At the GFN1-xTB (tight binding) level, HfTi5N6 (P2/m) shows a bulk modulus B0 of 222 GPa.
At the PET-OMat-S (machine-learned potential) level, Al₈Ti₃ (C2/m) shows a bulk modulus B0 of 103 GPa.
At the DFT-PBE level, TiZrPb₂O₆ (Amm2) shows a bulk modulus B0 of 60 GPa. As measured, PbZr0.5Ti0.5O3 (alloy) has a bulk modulus of 76 GPa (ceramic, sample possibly porous).
At the SevenNet-0 (machine-learned potential) level, Zr₂HfCN₂ (I4mm) shows a bulk modulus B0 of 242 GPa.
At the DFT-PBE level, GaIn₂Sb₃ (Imm2) shows a bulk modulus B0 of 39 GPa.
At the SevenNet-l3i5 (machine-learned potential) level, SnSi₃O₈ (P2) shows a bulk modulus B0 of 235 GPa.
At the DFT-PBE level, NbTiO₄ (P4̄2₁m) shows a bulk modulus B0 of 207 GPa.
According to PET-OMat-S (machine-learned potential), Fe₄MoHf (P6₃mc) has a bulk modulus B0 of 135 GPa.
At the PET-OMAD-S (machine-learned potential) level, AgTe₂Se (I4/mmm) shows a bulk modulus B0 of 62 GPa.
According to SevenNet-0 (machine-learned potential), SnGa₄Ba (P3m1) has a bulk modulus B0 of 34 GPa.
According to DFT-PBEsol, GaTlTe₂ (I4/mcm) has a bulk modulus B0 of 29 GPa.
According to DFT-PBE, Mg₇CaSi₄ (P4̄3m) has a bulk modulus B0 of 51 GPa.